First-principles data

gas-phase reaction Si(CH2SiMe3)F3 → SiF3 + CH2SiMe3 | PBE0-D3(BJ) | bond strength as the dissociation enthalpy at T = 298 K 417.3 kJ mol⁻¹ | reaction entropy change at 298 K, 1 bar 193 J/(mol K)
gas-phase reaction Cr(iPr-fmd)3 → Cr(iPr-fmd)2 + iPr-fmd, iPr-fmd: N,N'-diisopropylformamidinato | ωB97M(2)//PBE0-D3(BJ) (remark: not checked against measurements) | bond strength as the dissociation enthalpy at T = 298 K 300.9 kJ mol⁻¹
gas-phase reaction SbMe2(hmds) → SbMe2 + hmds, hmds: bis(trimethylsilyl)amido | PBE0-D3(BJ) (remark: not checked against measurements) | bond strength as the dissociation enthalpy at T = 298 K 277.5 kJ mol⁻¹ | reaction entropy change at 298 K, 1 bar 219 J/(mol K)
the gas-phase reaction Fe(acac)2 → Fe(acac) + acac, acac: acetylacetonato | PBE0-D3(BJ) (remark: not checked against measurements; a ground state's spin is unsure) | bond strength as the dissociation enthalpy at T = 298 K 486.5 kJ mol⁻¹ | reaction entropy change at 298 K, 1 bar 209 J/(mol K)
the gas-phase reaction Li(OAc) → Li + OAc | r²SCAN-D4//PBE0-D3(BJ) (remark: not checked against measurements) | bond strength as the dissociation enthalpy at T = 298 K 466.4 kJ mol⁻¹
the gas-phase reaction TiCl3I → TiCl3 + I | ωB97M(2)//PBE0-D3(BJ) | bond strength as the dissociation enthalpy at T = 298 K 240.3 kJ mol⁻¹
gas-phase reaction InH2(NiPr2) → InH2 + NiPr2 | ωB97M(2)//PBE0-D3(BJ) (remark: not checked against measurements) | bond strength as the dissociation enthalpy at T = 298 K 271.7 kJ mol⁻¹
gas-phase reaction SiCl3(NEtMe) → SiCl2(NEtMe) + Cl | r²SCAN-D4//PBE0-D3(BJ) | bond strength as the dissociation enthalpy at T = 298 K 446.1 kJ mol⁻¹